Pt2AgSe4 (Fd-3m) / DFT-r2SCAN / N(EF) with SOC: 0.64 per eV per atom
Au4Sr8Ba (C2/m) / DFT-r2SCAN / N(EF) with SOC: 0.70 per eV per atom
Ag2SrGeTe4 (I222) / r²SCAN+rVV10 / N(EF) with SOC: 0.05 per eV per atom
Y2HfTaN4 (P2/m) / DFT-r2SCAN / N(EF) with SOC: 0.28 per eV per atom / cohesive energy per atom with spin-orbit coupling (SOC): 6.86 eV per atom
VWMo (I4mm) / DFT-r2SCAN / N(EF) with SOC: 0.39 per eV per atom
MnNi14Pt (Amm2) / DFT-r2SCAN / N(EF) with SOC: 1.02 per eV per atom / cohesive energy per atom with spin-orbit coupling (SOC): 4.56 eV per atom
HfMn6Ga6 (Imm2) / DFT-r2SCAN / N(EF) with SOC: 0.38 per eV per atom
PtNi5 (Amm2) / DFT-r2SCAN / N(EF) with SOC: 1.32 per eV per atom / cohesive energy per atom with spin-orbit coupling (SOC): 4.64 eV per atom
Fe9Hf2Sc (R-3m) / DFT-r2SCAN / N(EF) with SOC: 0.46 per eV per atom / cohesive energy per atom with spin-orbit coupling (SOC): 4.94 eV per atom
Pt2AuSn6 (P-31m) / DFT-r2SCAN / N(EF) with SOC: 0.41 per eV per atom
ZrIrPdGa (I-4m2) / DFT-r2SCAN / N(EF) with SOC: 0.19 per eV per atom
GaPd5Sb (P4/mmm) / DFT-r2SCAN / N(EF) with SOC: 0.15 per eV per atom
Bi3Sb2 (Cm) / r²SCAN+rVV10 / N(EF) with SOC: 0.03 per eV per atom
Sn2Al3CrY3 (P-62m) / DFT-r2SCAN / N(EF) with SOC: 0.24 per eV per atom
AuSn2P (R3m) / DFT-r2SCAN / N(EF) with SOC: 0.33 per eV per atom
Ba5GaI5 (C2/m) / r²SCAN+rVV10 / N(EF) with SOC: 0.21 per eV per atom
Ga3Pt4La2As (P-4m2) / DFT-r2SCAN / N(EF) with SOC: 0.52 per eV per atom
BiFe6Sc12 (Im-3) / DFT-r2SCAN / N(EF) with SOC: 0.93 per eV per atom
Sn2Al3CuY3 (P-62m) / DFT-r2SCAN / N(EF) with SOC: 0.38 per eV per atom
Ba2GeBi5 (I4mm) / r²SCAN+rVV10 / N(EF) with SOC: 0.46 per eV per atom
Zn2AuY2 (C2/m) / DFT-r2SCAN / N(EF) with SOC: 0.77 per eV per atom
BiCdSb (C2) / r²SCAN+rVV10 / N(EF) with SOC: 0.13 per eV per atom
SnMn2AgCl8 (P2/m) / r²SCAN+U / N(EF) with SOC: 0.06 per eV per atom
Al4AuSr2Si3 (P-4m2) / DFT-r2SCAN / N(EF) with SOC: 0.25 per eV per atom